According to TPSS, Ti₂SiGe (space group Pmmm) has a DOS near E_F (about ±0.2 eV) of 0.573 states/eV per atom.
According to DFT-PBEsol, NiPt₃Si₄ (space group Pm) has a DOS near E_F (about ±0.2 eV) of 0.269 states/eV per atom.
According to DFT-PBEsol, WTi3Si4 (space group Pm) (-0.5% uniaxial strain along [100]) has a DOS near E_F (about ±0.2 eV) of 0.568 states/eV per atom, a strain energy of 0.356 meV per atom and a uniaxial stress (tension positive) of -1.515 GPa.
According to PBE+D3(BJ), TaBiTe₄ (space group P-6m2) has a DOS near E_F (about ±0.2 eV) of 0.856 states/eV per atom.
At the DFT-PBEsol level, Pd₂La (space group P6/mmm) ((0001)-plane biaxial strain: +1%) shows a DOS near E_F (about ±0.2 eV) of 0.592 states/eV per atom, a Fermi-surface average of v_F of 4.199 10⁵ m/s, a strain energy of 2.134 meV per atom and an avg. in-plane stress (+ = tension) of 1.768 GPa.
According to DFT (r2SCAN), Zr₃HfCN₃ (space group Amm2) (uniaxially strained by -2.4% along [001]) has a DOS near E_F (about ±0.2 eV) of 0.254 states/eV per atom, a strain energy of 12.45 meV per atom and a uniaxial stress (tension positive) of -14.35 GPa.
At the DFT (LDA) level, Zn₂Ge (space group Fd-3m) shows a DOS near E_F (about ±0.2 eV) of 0.349 states/eV per atom.
According to DFT (r2SCAN), ZnLi₆Mg (space group P4/mmm) has a DOS near E_F (about ±0.2 eV) of 0.403 states/eV per atom.
According to LAK, HfNbAlC (space group P-3m1) has a DOS near E_F (about ±0.2 eV) of 0.312 states/eV per atom.
According to PW91, WC-type niobium mononitride ((0001)-plane biaxial strain: -1.6%) has a DOS near E_F (about ±0.2 eV) of 0.104 states/eV per atom.
At the PBE+D3(BJ) level, Ag₄NaSb₂ (space group R-3m) shows a DOS near E_F (about ±0.2 eV) of 0.285 states/eV per atom.
At the DFT-PBEsol level, NbTaN₂ (space group Pmm2) (pressurized to 1.5 GPa) shows a DOS near E_F (about ±0.2 eV) of 0.067 states/eV per atom.